Calculations on the reaction CHCHC* → CCHC* + H* on Rh(111) precovered with 4.0 I per nm² (1.01 nm² cell) with rev-vdW-DF2 (remark: this method missed its lab check on clean surfaces' barriers) yield a barrier height from the adsorbed reactant to the transition state of 0.82 eV, a reverse reaction barrier with respect to separately adsorbed products of 0.48 eV and an E_TS(covered) − E_TS(clean), both relative to the gas phase of 0.66 eV.
Calculations on the reaction SiClF3* → SiF3* + Cl* on Si-terminated C54-TiSi2(111) with rev-vdW-DF2 (remark: this method missed its lab check) yield a barrier height from the adsorbed reactant to the transition state of 0.68 eV and a transition-state energy referenced to the vapour-phase reactant of 0.43 eV.
With r2SCAN+rVV10//rev-vdW-DF2, we obtain for SiH₃F* → SiH₃* + F* on the Mo/Si-terminated (110) surface of tetragonal MoSi₂ (remark: the same calculation in rev-vdW-DF2 missed its lab check; it probably has a faster way to split) a barrier height from the adsorbed reactant to the transition state of 0.75 eV and a transition-state energy referenced to the vapour-phase reactant of -0.75 eV.
With RPBE//rev-vdW-DF2, we obtain for the reaction CH3CH2CH* → CH3CH2C* + H* on Ru(10-11) a barrier height from the adsorbed reactant to the transition state of 0.26 eV.
With rev-vdW-DF2, we obtain for scission of surface-bound Al(CH₃)₂Br into surface-bound Al(CH₃)Br and CH₃ on Mo(111) (remark: this method missed its lab check) a barrier height from the adsorbed reactant to the transition state of 0.49 eV and a transition-state energy referenced to the vapour-phase reactant of -2.87 eV.
Calculations on the reaction Rh(Me-amd)(CO)2* → Rh(CH3NC(CH2)NCH3)(CO)2* + H* on Si-terminated MnP-type RhSi(011) (axes b < a < c) (Me-amd: N,N'-dimethylacetamidinate) with rev-vdW-DF2 (remark: this method missed its lab check) yield a barrier height from the adsorbed reactant to the transition state of 1.11 eV and a transition-state energy referenced to the vapour-phase reactant of -2.51 eV.
Calculations on the reaction SiHOC(CF3)(CHC(CF3)(O))* → hfac* + SiH* on Ir(111) (hfac: hexafluoroacetylacetonate) with RPBE//rev-vdW-DF2 yield a barrier height from the adsorbed reactant to the transition state of 0.35 eV.
With rev-vdW-DF2, we obtain for the reaction cyclo[C(CCH)CCHCHCH]* → cyclo[C(C)CCHCHCH]* + CH* on Al/Ni-terminated NiAl(110) (remark: this method missed its lab check) a barrier height from the adsorbed reactant to the transition state of 1.48 eV.
With RPBE//rev-vdW-DF2, we obtain for SiHN(CH₃)₂(a) → SiN(CH₃)₂(a) + H(a) on the Si-terminated (112) face of the tetragonal polymorph of WSi₂ (remark: the surface itself rearranges; the barrier may be too low, as DFT didn't follow the whole path) a barrier height from the adsorbed reactant to the transition state of 0.68 eV.
Calculations on the reaction Al(C2H5)3* → Al(C2H5)2* + C2H5* on Al/Sc-terminated Al3Sc(111) precovered with 16.4 Al per nm² (1.16 nm² cell) with rev-vdW-DF2 (remark: this method missed its lab check on clean surfaces' barriers; the surface itself rearranges; an adsorbed state may be short-lived) yield a barrier height from the adsorbed reactant to the transition state of 0.26 eV.
With optB88-vdW//rev-vdW-DF2, we obtain for the elementary step SiI₂N(CH₃)₂* + * → N(CH₃)₂* + SiI₂* on Si-terminated Mo₃Si(110) (remark: the same calculation in rev-vdW-DF2 missed its lab check) a barrier height from the adsorbed reactant to the transition state of 0.78 eV.
Calculations on the HfSi(210) surface reaction HfCl₄* → HfCl₃* + Cl* (Si-terminated slab, cell edges b < c < a) with r2SCAN+rVV10//rev-vdW-DF2 (remark: the same calculation in rev-vdW-DF2 missed its lab check) yield a barrier height from the adsorbed reactant to the transition state of 0.42 eV and a transition-state energy referenced to the vapour-phase reactant of -2.45 eV.
Calculations on the reaction CH3CHCH2N(CH3)CH3* → CH3CHCHN(CH3)CH3* + H* on Al-terminated θ-CuAl2(001) with RPBE//rev-vdW-DF2 yield a barrier height from the adsorbed reactant to the transition state of 1.15 eV.
Calculations on the reaction chain-C6* → CCCC* + C2* on Si-terminated NiSi2(111) (chain-C6: a chain of bare carbon atoms) with RPBE//rev-vdW-DF2 (remark: the surface itself rearranges) yield a barrier height from the adsorbed reactant to the transition state of 1.79 eV.
With rev-vdW-DF2, we obtain for Mo(NH₂)Cl₃* → MoCl₃* + NH₂* on the Mo/N-terminated β-Mo₂N(001) surface (remark: this method missed its lab check) a barrier height from the adsorbed reactant to the transition state of 1.10 eV.
With RPBE//rev-vdW-DF2, we obtain for CHCHCHCCH* dissociation to CHCHCHC* and CH* on the mixed Ni/Si termination of NiSi(010) (b < a < c setting) (remark: the surface itself rearranges) a barrier height from the adsorbed reactant to the transition state of 1.47 eV.
Calculations on the rearrangement of adsorbed Ta(NH₃)I₄ to adsorbed Ta(NH₂)(HI)I₃ on the N-terminated (10-11) surface of ε-TaN with RPBE//rev-vdW-DF2 (remark: only an estimate, as no saddle converged) yield a barrier height from the adsorbed reactant to the transition state of 1.96 eV.
Calculations on the reaction SiFI3* → SiFI2* + I* on Ru/Si-terminated CsCl-type RuSi(110) with r2SCAN+rVV10//rev-vdW-DF2 (remark: the same calculation in rev-vdW-DF2 missed its lab check; the saddle is mainly another motion than the bond's breaking) yield a barrier height from the adsorbed reactant to the transition state of 0.08 eV and a transition-state energy referenced to the vapour-phase reactant of -1.12 eV.
With optB88-vdW//rev-vdW-DF2, we obtain for the N-transfer step from adsorbed HCN to the Cu(111) surface, HCN* → CH* + N* (remark: the same calculation in rev-vdW-DF2 missed its lab check) a barrier height from the adsorbed reactant to the transition state of 2.40 eV and a transition-state energy referenced to the vapour-phase reactant of 2.03 eV.
With optB88-vdW//rev-vdW-DF2, we obtain for the H-transfer step from adsorbed NHNH to the W(110) surface, NHNH* → NHN* + H* (remark: the same calculation in rev-vdW-DF2 missed its lab check) a barrier height from the adsorbed reactant to the transition state of 1.23 eV and a transition-state energy referenced to the vapour-phase reactant of -2.58 eV.
Calculations on the dissociation of adsorbed PH into adsorbed H and P on Si-terminated CoSi₂(111) with r2SCAN+rVV10//rev-vdW-DF2 (remark: the same calculation in rev-vdW-DF2 missed its lab check) yield a barrier height from the adsorbed reactant to the transition state of 0.71 eV.
With optB88-vdW//rev-vdW-DF2, we obtain for the H-transfer step from adsorbed C₂H₂ to the Ni(111) surface, C₂H₂* → CHC* + H* (remark: the same calculation in rev-vdW-DF2 missed its lab check) a barrier height from the adsorbed reactant to the transition state of 1.17 eV and a transition-state energy referenced to the vapour-phase reactant of -1.48 eV.